Calculated properties

Formula & Space group & System & Theory & Remark & Energy of substitution [eV] \\
\hline
Ba2SrMgO & P4/mmm & substitutional K impurity at the Ba site (K_Ba), substituted fraction x = 1/12 & BLYP & doubtful: it includes the strain energy of another functional's geometry & 0.5 \\
TiPt7 & C2/m & Ta substituting for Ti, 1 in 4 & HSE & - & 0.5 \\